First-principles data

Task: estimate the r²SCAN+rVV10 shifted to the HSE06 gap result for C9H11N3O2S [P-1].
Answer: calculated absorption onset energy minus bandgap 0.14 eV, direct absorption edge (α = 10 μm⁻¹) 3.09 eV, α_dir(589 nm) 0.00 per μm and ideal solar cell efficiency for a 0.5 μm thick absorber with direct absorption only 4.9 %

Task: estimate the r²SCAN result for Mg3NiPt2In3 [P-62m].
Answer: In 5p PDOS per atom integrated over occupied states 2.6 and occupied In 5p band centre relative to EF -3.36 eV

Q: What does r²SCAN give for Fe1 Nb6 V1 [I4/mmm]?
A: The shear modulus is 47.2 GPa, the E is 129 GPa, the Poisson coefficient is 0.37, the D_calc is 8.29 g/cc, the bulk modulus (K) is 164 GPa and the Ranganathan–Ostoja-Starzewski anisotropy index is 0.43.

Q: What does r²SCAN+rVV10 shifted to the HSE06 gap give for Br6 Cs1 Pb1 Y1 [P312]?
A: The direct absorption edge (α = 1 μm⁻¹) is 4.86 eV, the calculated absorption onset energy minus bandgap is 0.01 eV, the direct absorption edge (α = 10 μm⁻¹) is 4.93 eV, the α_dir(589 nm) is 0.00 per μm and the ideal solar cell efficiency for a 0.5 μm thick absorber with direct absorption only is 0.0 %.

Task: estimate the r²SCAN result for Au15 Ba2 In2 [R-3m].
Answer: calculated bandgap energy 0.0 eV

Task: estimate the r²SCAN+rVV10 result for Be1 Cd1 Te2 [Pmn21].
Answer: closest Be–Te contact distance 2.43 Å and closest Cd–Te contact distance 2.79 Å

Q: What does r²SCAN give for Pd1 Sr1 [Cmcm]?
A: The distance between nearest palladium atoms is 2.77 Å and the closest Sr–Pd contact distance is 3.19 Å.

Q: What does r²SCAN+rVV10 shifted to the HSE06 gap give for C2H4N2O2 [P21/c]?
A: The direct absorption edge (α = 1 μm⁻¹) is 3.43 eV, the calculated absorption onset energy minus bandgap is 0.22 eV, the direct absorption edge (α = 10 μm⁻¹) is 3.60 eV, the α_dir(589 nm) is 0.00 per μm and the ideal solar cell efficiency for a 0.5 μm thick absorber with direct absorption only is 1.6 %.

Task: estimate the r²SCAN+rVV10 result for wurtzite-stannite Ag2HgSnSe4.
Answer: shear modulus 10.8 GPa, E 30.0 GPa, Poisson coefficient 0.39, D_calc 6.39 g/cc, bulk modulus (K) 44.6 GPa and Ranganathan–Ostoja-Starzewski anisotropy index 0.52
In experiments on it, the density is 6.523 g/cm³ (orthorhombic, calculated from X-ray cell).

Q: What does r²SCAN+rVV10 give for C16H26Cl2CoN2O2 [P-1]?
A: The formation energy relative to the convex hull is 126 meV per atom, the atomisation energy per atom is 4.49 eV/atom and the D_calc is 1.55 g/cc.

Q: What does r²SCAN give for Ge1 Mg2 Pt2 [C2/c] (remark: metallic, and in good metals electrons carry most of the heat)?
A: The Pugh's ductility index (B/G) is 2.73, the P-wave velocity VP is 3.86 km s⁻¹, the shear wave velocity is 1.92 km s⁻¹, the Debye-averaged speed of sound is 2.15 km s⁻¹, the Debye temperature (ΘD) is 247 K and the minimum phonon thermal conductivity is 0.64 W/(m K).

Q: What does r²SCAN+rVV10 give for Hf1 Te4 Ti2 [C2/m]?
A: The size of the spin moment per titanium atom with spin-orbit interaction included is 0.80 μ_B and the spin contribution to the total magnetic moment with SOC is 1.74 μB per formula unit.